HSE06 predicts that ZrNbSi2O7 (No. 5) (remark: doubtful: a missing or small moment may come from starting with too little spin, or none) has a calculated band gap of 0.00 eV.
vdW-DF2 predicts that BaLu2Ag3 (No. 123) has an atomic volume of 27.3 Å3/atom.
HSE06 gives BaAuIn3 (No. 107) (+2% (110) biaxial strain, out-of-plane dimension fixed) a density of states within about 0.2 eV of the Fermi energy of 0.365 states/eV per atom, an energy difference ΔE with respect to the unstrained lattice of 7.558 meV atom⁻¹ and a mean in-plane normal stress in the tension-positive convention of 2.043 GPa.
HSE06 gives ScAgCd2 (Fm-3m) (+1.6% biaxial strain in the (111) plane) an atomic volume of 20.5 Å3/atom.
PBEsol predicts that SrBe2N2 (No. 140) has an elastic stiffness c33 of 126.8 GPa, an elastic stiffness c44 of 46.53 GPa, a Poisson's ratio (Voigt–Reuss–Hill average) of 0.230, a polycrystalline longitudinal sound velocity of 7.393 km s⁻¹, a v_t (polycrystal) of 4.379 km s⁻¹ and a Debye temperature from elastic constants of 636.2 K.
r2SCAN predicts that TaCuGa2 (P4/mmm) has an enthalpy of formation of -0.20 eV atom⁻¹.
PBEsol gives YNi3Ag2 (No. 191) a bulk elastic modulus of 139 GPa.
LDA predicts that In2Ga2AlSb5 (No. 44) (remark: doubtful: it includes the strain energy of another functional's geometry) has an enthalpy of formation of -0.13 eV atom⁻¹.